- alpha-gallium nitride, nearest-neighbor Mg_Ga–As_N pair, charge 0, spin 1/2, about C3v symmetry, nucleus: Ga with 4 N at 1.94 to 1.95 Å, 4.64 Å from the atom with the most spin, mean of 6 alike: HSE06 hybrid DFT nuclear quadrupole coupling constant (NQCC) of gallium-69 2.66 MHz, quadrupolar asymmetry parameter η_Q 0.40, N↑ − N↓ in the atom's Voronoi cell 0.001 electrons, local p-channel spin population (PAW-sphere projection) 0.001 electrons, N_d↑ − N_d↓ in the atom's PAW sphere 0.001 electrons
- β-Ga2O3 (C2/m), Li on Ga's site, charge -1, spin 1/2, on the Ga site with 4 O at a mean 1.84 Å, about Cs symmetry, nucleus: Ga with 6 O at 1.93 to 2.10 Å, 2.01 Å from the atom with the most spin, mean of 2 alike: HSE06 hybrid DFT nuclear quadrupole coupling constant (NQCC) of gallium-69 13.0 MHz, quadrupolar asymmetry parameter η_Q 0.30, N↑ − N↓ in the atom's Voronoi cell -0.007 electrons, spin-up minus spin-down s occupation in the atom's PAW sphere -0.004 electrons, local p-channel spin population (PAW-sphere projection) -0.007 electrons